Calculated properties

Sc (P63/mmc), slip by 1/3[2-1-10] on (0001) by LDA on r²SCAN geometries (remark: not checked against measurements) → γus (normal relaxation only) 438 mJ/m²
amorphous HfO2 with 6.7 OH/nm², dichlorobis(cyclopentadienyl)hafnium adsorbed on a full inhibitor layer of (dimethylamino)trimethylsilane (bound by SiMe3(NMe2) + H* → SiC3H9* + C2H7N; 2.5 per nm²), 1.19 nm² cell, gas at 10 Pa by transition-state theory on rev-vdW-DF2//r²SCAN+rVV10 (remark: not checked against measurements; one patch of a glass that a learned potential made; with estimated vibrations) → log₁₀ of the equilibrium fractional surface coverage of the undissociated molecule at 250 °C, reactions excluded -8.3
InGaZnO4 with an amorphous structure, Ga atom (bonded to 5 O; 3.82 Å from the defect) at an O vacancy (charge +2; the missing O was bonded to 2 In, 1 Ga and 1 Zn; nearest metals Ga at 2.2 Å, Zn at 2.4 Å, In at 2.4 Å, In at 3.0 Å and Zn at 3.4 Å) by HSE06 on r²SCAN geometries (remark: such values missed their lab check; a learned potential made the glass) → C_Q (e²qQ/h) of ⁷¹Ga 16.4 MHz
elementary step CH3NCCH2* + * → CH2CNCH2* + H* on CoSi2(111) with Si termination by harmonic transition-state theory on optB88-vdW//rev-vdW-DF2 (remark: the same calculation in rev-vdW-DF2 missed its lab check on barriers) → 200 °C forward rate constant, log10(k/s⁻¹) -2.1, 300 °C forward rate constant, log10(k/s⁻¹) 0.4, 400 °C forward rate constant, log10(k/s⁻¹) 2.2, log10(k_rev/s⁻¹) at 300 °C, per site at unit coverages 9.5, log10 of the fraction of gas-phase collisions with the surface that lead to reaction at 300 °C 0.0
isolated Zn⁰–W⁰ atom pair, lowest electronic state found, classical scattering by the repulsive part of the potential, by centre-of-mass energy by scalar-relativistic PBE0 (remark: not checked against measurements) → σm at 100 eV 4.40 Å², σm at 300 eV 2.80 Å², σm at 1000 eV 1.61 Å², σm at 3000 eV 0.909 Å²
the reaction Ni(CH2CHCH2)Cp(g) + Si2H6(g) → NiSi2(s) + CpH(g) + CH3CHCH2(g) + 2 H2(g) by rev-vdW-DF2 (remark: this method missed its lab check, putting depositions too far uphill) → ΔE_elec of reaction -2.52 eV, thermodynamic driving force as ΔG of reaction at 200 °C, each gas at 1 bar -3.56 eV, thermodynamic driving force as ΔG of reaction at 300 °C, each gas at 1 bar -3.78 eV, thermodynamic driving force as ΔG of reaction at 400 °C, each gas at 1 bar -4.00 eV
stack of α-In2Se3-type Ga2Se3 (fourfold side down), α-In2Se3-type Ga2Se3 (fourfold side down) and α-In2Se3-type Ga2Se3 (fourfold side up) (bottom to top) in AbBcA BcCaB CbAaC stacking, sites lettered from the bottom, anions in capitals by rev-vdW-DF2 with spin-orbit coupling (remark: not checked against measurements; rough, as the gap is nearly or fully closed) → site-averaged electrostatic potential difference φ_2 − φ_1 (layers indexed bottom to top) -868.9 mV, site-averaged electrostatic potential difference φ_3 − φ_2 (layers indexed bottom to top) 74.3 mV
Ru/o-Hf0.5Zr0.5O2/Ru stack in short circuit ((111)-oriented Pca2_1 film, (0001)-oriented metal), 6 cation planes thick, ordered alloy, hcp Ru strained to fit the film, abrupt single-domain model, polarization counted from cubic fluorite, with 1/2 F added for each outermost cation at its top interface, polarized away from the top interface by RPBE on r²SCAN+rVV10 geometries (remark: the same calculation in HSE06 missed its lab check) → Schottky barrier for electrons ΦBn (P away from the contact) 1.57 eV, n-type Schottky barrier with polarisation pointing towards the interface 1.84 eV, Schottky barrier for holes ΦBp (P away from the contact) 2.58 eV, p-type Schottky barrier with polarisation pointing towards the interface 2.31 eV
isolated Mn⁰–I⁰ atom pair, lowest electronic state found, classical scattering by the repulsive part of the potential, by centre-of-mass energy by scalar-relativistic MP2 (remark: not checked against measurements; less sure, as one determinant describes the pair poorly) → σm at 100 eV 4.65 Å², σm at 300 eV 2.88 Å², σm at 1000 eV 1.51 Å²
Rh4Pb5 (Fmmm, No. 69), r2SCAN structure, axes a < b < c by LAK + Boltzmann transport with a constant mean free path (remark: not checked against measurements) → three-axis-averaged transverse orbital Δρ/ρ(0) at Bℓ = 100 T nm (ℓ the mean free path) 4.9 %, three-axis-averaged transverse orbital Δρ/ρ(0) at Bℓ = 1000 T nm (ℓ the mean free path) 86 %, longitudinal orbital MR ratio [ρ(B) − ρ(0)]/ρ(0) at Bℓ = 100 T nm, three-axis mean 2.5 %, longitudinal orbital MR ratio [ρ(B) − ρ(0)]/ρ(0) at Bℓ = 1000 T nm, three-axis mean 28 %
hexagonal Laves phase TaCr2, r2SCAN structure by DFT-r2SCAN → ⟨vF⟩ 2.83 ×10⁵ m/s
reaction MoH2(EtCp)* → MoH(EtCp)* + H* on Mo(110) by r²SCAN+rVV10//rev-vdW-DF2 (remark: the same calculation in rev-vdW-DF2 missed its lab check) → activation barrier relative to the adsorbed reactant 0.33 eV
gaseous GaMeI, name: iodo(methyl)gallium by ωB97X-D3(BJ) → ZPVE 0.981 eV, lowest harmonic frequency 77 cm-1, highest harmonic frequency ω_max 3180 cm-1
gaseous GeMe2(OMe)2, name: dimethoxydimethylgermane by ωB97M-V//ωB97X-D3(BJ) (remark: not checked against measurements) → ionization energy without geometry relaxation 9.82 eV, adiabatic ionization energy (AIE) 9.01 eV
F-exchanged Si(100)-(2×1):H (one H per dimer atom) with 6.8 H per nm² converted to F, 1.18 nm² cell by r²SCAN+rVV10 (remark: this method missed its lab check on level shifts) → change in the vacuum level from the unmodified surface, with potentials aligned deep in the slab 1.60 eV
gallium nitride, Li(Ga) center, charge 0, spin 1, about Cs symmetry, nucleus: Li with 4 N at 1.91 to 2.33 Å, part of the defect, 2.25 Å from the atom with the most spin by DFT-HSE06 → smallest-magnitude principal component of the ⁷Li HFC tensor -4.57 MHz, ⁷Li A-tensor eigenvalue with the second-largest absolute value -5.67 MHz, largest-magnitude principal value of the ⁷Li hyperfine tensor -9.58 MHz